First-principles data

DFT-r2SCAN run on Ge in #227, uniaxial tension along [100] superimposed on a constant hydrostatic pressure of 8 GPa, other stress components relaxed, stress and strain relative to the hydrostatic state finished: interatomic distance for the most elongated Ge–Ge neighbor pair under 0% tensile strain = 2.387 Å, interatomic distance for the most elongated Ge–Ge neighbor pair under 1% tensile strain = 2.390 Å, interatomic distance for the most elongated Ge–Ge neighbor pair under 2.5% tensile strain = 2.394 Å, interatomic distance for the most elongated Ge–Ge neighbor pair under 5% tensile strain = 2.404 Å, interatomic distance for the most elongated Ge–Ge neighbor pair under 7.5% tensile strain = 2.415 Å, interatomic distance for the most elongated Ge–Ge neighbor pair under 10% tensile strain = 2.428 Å